* Co2FeO4 in Imma, at 600 K: r2SCAN+U intragranular κ_lat along the a axis (grain size 100 nm) 8.2 W/(m·K), phonon thermal conductivity in the b direction inside one 100 nm grain 7.7 W/(m·K), intragranular κ_lat along the c axis (grain size 100 nm) 6.9 W/(m·K)